Calculated properties

α-HIO3
functional: diffusion Monte Carlo on cohesion (with LDA's fixed nodes)
diffusion Monte Carlo cohesive energy: 2.74 eV atom⁻¹

SrCaSi in Pnma
functional: diffusion Monte Carlo on cohesion (with LDA's fixed nodes)
diffusion Monte Carlo cohesive energy: 3.25 eV atom⁻¹

CaSbF5 in Pbcm
functional: diffusion Monte Carlo on cohesion (with LDA's fixed nodes)
diffusion Monte Carlo cohesive energy: 4.49 eV atom⁻¹

Mg3P2 in P-3m1
functional: diffusion Monte Carlo on cohesion (with LDA's fixed nodes)
diffusion Monte Carlo cohesive energy: 3.03 eV atom⁻¹